When a C atom (bonded to 3 H and Al, and to Ru of the surface; C-Al 2.01 Å, C-surface Ru 2.54 Å; one of 2 alike) of intact adsorbed AlMe3 on uncovered (0001) face of ruthenium (θ = 0.99 nm⁻²) is calculated with r²SCAN ΔSCF on r²SCAN+rVV10 geometries (remark: its lab check passed, but had no case like this; at best metastable, as a reacted form is lower), the core-level C 1s binding energy (from the Fermi level, calibrated to one measured line) is 283.45 eV. When a C atom (bonded to H, 2 C and La; one of 15 alike) of intact adsorbed LaCp3 on α-cristobalite SiO2(101) surface with 4.9 single silanol groups per nm² (θ = 0.61 nm⁻²) is calculated with HSE06 ΔSCF on r²SCAN+rVV10 geometries (remark: its lab check passed, but had no case like this; less sure, as electrons probably drifted into a level that the hole pulls down), the core-level C 1s binding energy (from the vacuum level of the adsorbate-free surface, calibrated to one measured line) is 289.15 eV. We ran r²SCAN ΔSCF on r²SCAN+rVV10 geometries on a C atom (in a molecule with no bond to the surface; bonded to 3 F and C) of intact adsorbed CF3COOH on amorphous Al2O3 with 7.2 OH groups/nm² (θ = 0.90 nm⁻²) (remark: its lab check passed, but had no case like this; one small patch, and a learned potential made the glass; the surface is metastable, as it has a lower form; at best metastable, as a reacted form is lower) and found that its core-level C 1s binding energy (from the vacuum level of the adsorbate-free surface, calibrated to one measured line) is 297.98 eV.